Simulation summary

Formula  Symmetry  Case  Theory  Remark  me* [m₀]
YCoZn4  F-43m  at 10 GPa  PBEsol  -  0.80
cubic caesium lead iodide  -  -  LDA  -  0.12
Ca1 Ge1 Te2  Fd-3m  -  r2SCAN  -  0.32
P1 S3 Sn1  R-3  -  LDA  doubtful  0.94
B7N4P3  I-4m2  +3% uniaxial strain along [100]  r2SCAN  -  0.36
C10H14MgN4O8  P-1  at 2 GPa  LDA  doubtful  2.14
Au2 Ge1 S2 Se2 Sr1  P1  -  r2SCAN  -  0.37
CH7N7O4  Pc  biaxial ε∥ = +1.2%, (001) plane  LDA  doubtful  6.40
As1 Na1 Zn1  P63/mmc  -  TASK  -  0.12
As1 B2 P1  R3m  biaxial ε∥ = +1.2%, (10-10) plane  PBEsol  -  0.30
CrSCl  Pmmn  +0.5% biaxial strain in the (001) plane  rev-vdW-DF2  doubtful: the gap is so narrow that the bands may be inverted  0.38
Br6 Ga1 Sc1  Fm-3m  -  LAK  doubtful  0.46